{"compound": "Ga2HfMg", "space_group": "#123", "method": "MACE-MPA-0 (machine-learned potential)", "remark": "without LO-TO splitting", "top optical phonon [cm-1]": 260}
{"compound": "PdGe2TeS4Se", "space_group": "#1", "method": "rVV10", "energy of formation [eV/atom]": -0.25}
{"compound": "PbInNa2", "space_group": "#216", "method": "PET-OMAD-S (machine-learned potential)", "lowest optical phonon at the zone centre (negative if imaginary) [cm⁻¹]": 69.82}
{"compound": "D022 Ni3Mo", "method": "r2SCAN", "resistivity from phonons at 300 K (in the basal plane) [μΩ cm]": 14.62, "resistivity from phonons at 300 K (along c) [μΩ cm]": 60.04, "electron-phonon coupling constant λ": 0.386, "electrons' mean free path at 300 K [nm]": 5.144}
{"compound": "PdZr2Sb3", "space_group": "#115", "method": "r2SCAN", "volume [Å³/atom]": 22.5}
{"compound": "InWO4", "space_group": "#14", "system": "ε = -3.6% along [100], all other strain components zero", "method": "HSE06", "density of states within about 0.4 eV of the Fermi level [states/eV per atom]": 0.309, "energy relative to the unstrained cell [meV/atom]": 13.51, "uniaxial stress, positive in tension [GPa]": -10.36}
{"compound": "Cu2Pd3Ge", "space_group": "#65", "system": "-3% uniaxial strain parallel to [010]", "method": "PET-MAD-S 1.6 (machine-learned potential)", "lowest optical phonon at the zone centre (negative if imaginary) [cm⁻¹]": 90.44}
{"compound": "PtNi5", "space_group": "P-6m2", "system": "+1.5% biaxial strain in the (0001) plane, other dimensions held", "method": "MEAM (force field)", "energy relative to the unstrained cell [meV/atom]": 7.986, "mean in-plane stress, positive in tension [GPa]": 6.849}